{"compound": "the aqueous equilibrium [Zr(OH)4(H2O)2] + HNO2 ⇌ [Zr(NO2)(OH)3(H2O)2] + H2O", "system": "ligand, in any protonation state: nitrite", "method": "ωB97M-V/SMD//B3LYP-D4 with 12 explicit outer waters", "remark": "not checked against measurements, and ωB97M-V/SMD's mean absolute error on binding constants is 1.8 log units", "log10 of the equilibrium constant at 25 °C": 4.5, "standard Gibbs energy of reaction at 25 °C [kJ/mol]": -25.9}
{"compound": "reaction [Ti(OH)4(H2O)2] + C2H2O4 ⇌ [Ti(C2O4)(OH)2(H2O)2] + 2 H2O in aqueous solution", "system": "ligand, in any protonation state: oxalate", "method": "ωB97M-V/SMD//B3LYP-D4 with no outer waters", "remark": "not checked against measurements, and ωB97M-V/SMD's mean absolute error on binding constants is 8.1 log units", "log10 of the equilibrium constant at 25 °C": 13.8, "standard Gibbs energy of reaction at 25 °C [kJ/mol]": -78.8}
{"compound": "reaction [TaO(OH)3(H2O)2] + C3H7NO2 ⇌ [Ta(C3H7NO2)(OH)5] + H2O in aqueous solution", "system": "ligand, in any protonation state: β-alaninate", "method": "DLPNO-CCSD(T)/CBS//B3LYP-D4 plus ωB97M-V/SMD solvation with no outer waters", "remark": "not checked against measurements, and ωB97M-V/SMD's mean absolute error on binding constants is 8.1 log units", "log10 of the equilibrium constant at 25 °C": 0.6}
{"compound": "[VO2(H2O)4]⁺(aq) + C2H2O4(aq) ⇌ [VO(C2HO4)(OH)(H2O)2]⁺(aq) + 2 H2O", "system": "ligand, in any protonation state: oxalate", "method": "ωB97M-V/SMD//B3LYP-D4 with no outer waters", "remark": "not checked against measurements, and ωB97M-V/SMD's mean absolute error on binding constants is 8.1 log units", "log10 of the equilibrium constant at 25 °C": -1.4, "standard Gibbs energy of reaction at 25 °C [kJ/mol]": 8.0}
{"compound": "[TiOF3(OH)]²⁻ + HF ⇌ [TiOF4]²⁻ + H2O in water", "method": "PBE0-D3(BJ)/SMD//B3LYP-D4 with no outer waters", "remark": "not checked against measurements, and ωB97M-V/SMD's mean absolute error on binding constants is 8.1 log units", "log10 of the equilibrium constant at 25 °C": 11.1}
{"compound": "ligand exchange [Hf(OH)6]²⁻ + C3H4O4 → [Hf(C3H2O4)(OH)4]²⁻ + 2 H2O in water", "system": "ligand, in any protonation state: malonate", "method": "ωB97M-V/SMD//B3LYP-D4 with 12 explicit outer waters", "remark": "not checked against measurements, and ωB97M-V/SMD's mean absolute error on binding constants is 1.8 log units; a structure keeps a stray imaginary mode", "log10 of the equilibrium constant at 25 °C": 15.4, "standard Gibbs energy of reaction at 25 °C [kJ/mol]": -88.0}
{"compound": "reaction [Zr(OH)4(H2O)2] + NH2OH ⇌ [Zr(NH2O)(OH)3(H2O)2] + H2O in aqueous solution", "system": "ligand, in any protonation state: hydroxylamine", "method": "ωB97M-V/SMD//B3LYP-D4 with no outer waters", "remark": "not checked against measurements, and ωB97M-V/SMD's mean absolute error on binding constants is 8.1 log units", "log10 of the equilibrium constant at 25 °C": 1.4, "standard Gibbs energy of reaction at 25 °C [kJ/mol]": -8.1}
{"compound": "reaction [WO2(OH)2(H2O)2] + C2H4O2 ⇌ [WO2(C2H4O2)(OH)2(H2O)] + H2O in aqueous solution", "system": "ligand, in any protonation state: acetate", "method": "LC-ωPBE-D3(BJ)/SMD//B3LYP-D4 with no outer waters", "remark": "not checked against measurements, and ωB97M-V/SMD's mean absolute error on binding constants is 8.1 log units", "log10 of the equilibrium constant at 25 °C": 0.3}
{"compound": "reaction [Si(C2HO4)(OH)3(H2O)] + C2H2O4 ⇌ [Si(C2O4)2(H2O)2] + 2 H2O in aqueous solution", "system": "ligand, in any protonation state: oxalate", "method": "ωB97M-V/SMD//B3LYP-D4 with 12 explicit outer waters", "remark": "not checked against measurements, and ωB97M-V/SMD's mean absolute error on binding constants is 1.8 log units", "log10 of the equilibrium constant at 25 °C": 8.0, "standard Gibbs energy of reaction at 25 °C [kJ/mol]": -45.8}
{"compound": "reaction [Ti(OH)4(H2O)2] + C6H6O2 ⇌ [Ti(C6H4O2)(OH)2(H2O)2] + 2 H2O in aqueous solution", "system": "ligand, in any protonation state: catecholate", "method": "PBE0-D3(BJ)/SMD//B3LYP-D4 with 12 explicit outer waters", "remark": "not checked against measurements, and ωB97M-V/SMD's mean absolute error on binding constants is 1.8 log units", "log10 of the equilibrium constant at 25 °C": 8.6}
{"compound": "aqueous equilibrium [TeCl3(OH)(H2O)] + Cl⁻ + H⁺ ⇌ [TeCl4(H2O)2]", "method": "LC-ωPBE-D3(BJ)/SMD//B3LYP-D4 with no outer waters and a literature proton hydration energy", "remark": "not checked against measurements, and ωB97M-V/SMD's mean absolute error on binding constants is 8.1 log units", "log10 of the equilibrium constant at 25 °C": -1.3}
{"compound": "aqueous ligand substitution [HfCl(OH)3(H2O)2] + H⁺ + Cl⁻ → [HfCl2(OH)2(H2O)2] + H2O", "method": "ωB97M-V/SMD//B3LYP-D4 with no outer waters and a literature proton hydration energy", "remark": "not checked against measurements, and ωB97M-V/SMD's mean absolute error on binding constants is 8.1 log units", "log10 of the equilibrium constant at 25 °C": 6.1, "standard Gibbs energy of reaction at 25 °C [kJ/mol]": -34.8}
{"compound": "reaction [Sn(OH)4(H2O)2] + H2O2 ⇌ [Sn(HO2)(OH)3(H2O)2] + H2O in aqueous solution", "system": "ligand, in any protonation state: peroxide", "method": "ωB97M-V/SMD//B3LYP-D4 with 12 explicit outer waters", "remark": "not checked against measurements, and ωB97M-V/SMD's mean absolute error on binding constants is 1.8 log units", "log10 of the equilibrium constant at 25 °C": -0.1, "standard Gibbs energy of reaction at 25 °C [kJ/mol]": 0.5}
{"compound": "the aqueous equilibrium [Sn(OH)6]²⁻ + Cl⁻ + H⁺ ⇌ [SnCl(OH)5]²⁻ + H2O", "method": "ωB97M-V/SMD//B3LYP-D4 with 12 explicit outer waters", "remark": "not checked against measurements, and ωB97M-V/SMD's mean absolute error on binding constants is 1.8 log units", "log10 of the equilibrium constant at 25 °C": 6.0, "standard Gibbs energy of reaction at 25 °C [kJ/mol]": -34.5}
{"compound": "aqueous-phase association [Sb(OH)3] + C3H4O4 ⇌ [Sb(C3H2O4)(OH)(H2O)2]", "system": "ligand, in any protonation state: malonate", "method": "r²SCAN-D4/SMD//B3LYP-D4 with 12 explicit outer waters", "remark": "not checked against measurements, and ωB97M-V/SMD's mean absolute error on binding constants is 1.8 log units", "log10 of the equilibrium constant at 25 °C": 1.6}
{"compound": "reaction [Ge(OH)4] + C2H4O3 ⇌ [Ge(C2H2O3)(OH)2(H2O)] + H2O in aqueous solution", "system": "ligand, in any protonation state: glycolate", "method": "ωB97M-V/SMD//B3LYP-D4 with 12 explicit outer waters plus a DLPNO-CCSD(T) correction found without them", "remark": "not checked against measurements, and ωB97M-V/SMD's mean absolute error on binding constants is 1.8 log units", "log10 of the equilibrium constant at 25 °C": 3.2}
{"compound": "the aqueous equilibrium [MoO3(OH)]⁻ + Cl⁻ + H⁺ ⇌ [MoO3Cl]⁻ + H2O", "method": "r²SCAN-D4/SMD//B3LYP-D4 with no outer waters and a literature proton hydration energy", "remark": "not checked against measurements, and ωB97M-V/SMD's mean absolute error on binding constants is 8.1 log units", "log10 of the equilibrium constant at 25 °C": 7.1}
{"compound": "aqueous equilibrium [SiO(OH)3]⁻ + C6H5NO2 ⇌ [Si(C6H4NO2)(OH)4]⁻", "system": "ligand, in any protonation state: picolinate", "method": "ωB97M-V/C-PCM//B3LYP-D4 with no outer waters", "remark": "not checked against measurements, and ωB97M-V/SMD's mean absolute error on binding constants is 8.1 log units", "log10 of the equilibrium constant at 25 °C": 1.7}
{"compound": "the aqueous equilibrium [Sb(OH)4]⁻ + H3PO4 ⇌ [Sb(HPO4)(OH)2(H2O)]⁻ + H2O", "system": "ligand, in any protonation state: phosphate", "method": "ωB97M-V/SMD//B3LYP-D4 with 12 explicit outer waters", "remark": "not checked against measurements, and ωB97M-V/SMD's mean absolute error on binding constants is 1.8 log units", "log10 of the equilibrium constant at 25 °C": 11.7, "standard Gibbs energy of reaction at 25 °C [kJ/mol]": -66.8}
{"compound": "reaction [Zr(OH)4(H2O)2] + CH2O2 ⇌ [Zr(CHO2)(OH)3(H2O)2] + H2O in aqueous solution", "system": "ligand, in any protonation state: formate", "method": "DLPNO-CCSD(T)/CBS//B3LYP-D4 plus ωB97M-V/SMD solvation with no outer waters", "remark": "not checked against measurements, and ωB97M-V/SMD's mean absolute error on binding constants is 8.1 log units", "log10 of the equilibrium constant at 25 °C": 5.7}
{"compound": "aqueous-phase association [Zr(O2)(OH)2(H2O)2] + H2O2 ⇌ [Zr(O2)2(H2O)4]", "system": "ligand, in any protonation state: peroxide", "method": "PBE0-D3(BJ)/SMD//B3LYP-D4 with 12 explicit outer waters", "remark": "not checked against measurements, and ωB97M-V/SMD's mean absolute error on binding constants is 1.8 log units", "log10 of the equilibrium constant at 25 °C": 9.6}
{"compound": "the aqueous equilibrium [Zr(OH)4(H2O)2] + C2F3O2⁻ + H⁺ ⇌ [Zr(C2F3O2)(OH)3(H2O)2] + H2O", "system": "ligand, in any protonation state: trifluoroacetate", "method": "ωB97M-V/SMD//B3LYP-D4 with 12 explicit outer waters", "remark": "not checked against measurements, and ωB97M-V/SMD's mean absolute error on binding constants is 1.8 log units", "log10 of the equilibrium constant at 25 °C": 7.1, "standard Gibbs energy of reaction at 25 °C [kJ/mol]": -40.4}
{"compound": "reaction [Ti(OH)4(H2O)2] + C8H6O4 ⇌ [Ti(C8H5O4)(OH)3(H2O)2] + H2O in aqueous solution", "system": "ligand, in any protonation state: phthalate", "method": "ωB97M-V/C-PCM//B3LYP-D4 with no outer waters", "remark": "not checked against measurements, and ωB97M-V/SMD's mean absolute error on binding constants is 8.1 log units", "log10 of the equilibrium constant at 25 °C": 5.4}
{"compound": "ligand exchange between [VO2(OH)2]⁻ and C2H5NO2 yielding [VO2(C2H4NO2)(OH)]⁻ and H2O in aqueous solution", "system": "ligand, in any protonation state: glycinate", "method": "ωB97M-V/SMD//B3LYP-D4 with 12 explicit outer waters plus a DLPNO-CCSD(T) correction found without them", "remark": "not checked against measurements, and ωB97M-V/SMD's mean absolute error on binding constants is 1.8 log units; a large T1 diagnostic", "log10 of the equilibrium constant at 25 °C": -0.3}
{"compound": "reaction [MoO2(C2H4NO2)(OH)(H2O)] + C2H5NO2 ⇌ [MoO2(C2H4NO2)(C2H5NO2)(OH)] + H2O in aqueous solution", "system": "ligand, in any protonation state: glycinate", "method": "DLPNO-CCSD(T)/CBS//B3LYP-D4 plus ωB97M-V/SMD solvation with no outer waters", "remark": "not checked against measurements, and ωB97M-V/SMD's mean absolute error on binding constants is 8.1 log units", "log10 of the equilibrium constant at 25 °C": 3.9}
{"compound": "formation of [Hf(SO4)2(H2O)4] from [Hf(SO4)(OH)2(H2O)3], HSO4⁻ and H⁺ in aqueous solution with release of H2O", "system": "ligand, in any protonation state: sulfate", "method": "ωB97M-V/SMD//B3LYP-D4 with 12 explicit outer waters", "remark": "not checked against measurements, and ωB97M-V/SMD's mean absolute error on binding constants is 1.8 log units", "log10 of the equilibrium constant at 25 °C": 11.5, "standard Gibbs energy of reaction at 25 °C [kJ/mol]": -65.6}
{"compound": "reaction [Zr(OH)2(H2O)6]²⁺ + NH2OH ⇌ [Zr(NH2O)(OH)(H2O)5]²⁺ + 2 H2O in aqueous solution", "system": "ligand, in any protonation state: hydroxylamine", "method": "ωB97M-V/SMD//B3LYP-D4 with 12 explicit outer waters plus a DLPNO-CCSD(T) correction found without them", "remark": "not checked against measurements, and ωB97M-V/SMD's mean absolute error on binding constants is 1.8 log units", "log10 of the equilibrium constant at 25 °C": 7.1}
{"compound": "the aqueous equilibrium [WO2F3(H2O)]⁻ + HF ⇌ [WOF4(OH)]⁻ + H2O", "method": "r²SCAN-D4/SMD//B3LYP-D4 with no outer waters", "remark": "not checked against measurements, and ωB97M-V/SMD's mean absolute error on binding constants is 8.1 log units", "log10 of the equilibrium constant at 25 °C": 4.1}
{"compound": "[HfF2(OH)4]²⁻ + HF ⇌ [HfF3(OH)3]²⁻ + H2O in water", "method": "r²SCAN-D4/SMD//B3LYP-D4 with 12 explicit outer waters", "remark": "not checked against measurements, and ωB97M-V/SMD's mean absolute error on binding constants is 1.8 log units", "log10 of the equilibrium constant at 25 °C": 7.6}
{"compound": "reaction [VOF2(H2O)3]⁺ + HF ⇌ [VOF2(HF)(H2O)2]⁺ + H2O in aqueous solution", "method": "PBE0-D3(BJ)/SMD//B3LYP-D4 with no outer waters", "remark": "not checked against measurements, and ωB97M-V/SMD's mean absolute error on binding constants is 8.1 log units", "log10 of the equilibrium constant at 25 °C": -4.4}
{"compound": "reaction [Sn(OH)4(H2O)2] + C2H8O7P2 ⇌ [Sn(C2H6O7P2)(OH)2(H2O)2] + 2 H2O in aqueous solution", "system": "ligand, in any protonation state: 1-hydroxyethane-1,1-diphosphonate", "method": "ωB97M-V/SMD//B3LYP-D4 with no outer waters", "remark": "not checked against measurements, and ωB97M-V/SMD's mean absolute error on binding constants is 8.1 log units", "log10 of the equilibrium constant at 25 °C": 15.1, "standard Gibbs energy of reaction at 25 °C [kJ/mol]": -86.1}
{"compound": "the aqueous equilibrium [RuOF3(OH)(H2O)] + HF ⇌ [RuOF4(H2O)] + H2O", "method": "r²SCAN-D4/SMD//B3LYP-D4 with 12 explicit outer waters", "remark": "not checked against measurements, and ωB97M-V/SMD's mean absolute error on binding constants is 1.8 log units; a closed shell was kept, though an open one is lower; spin-contaminated", "log10 of the equilibrium constant at 25 °C": -5.9}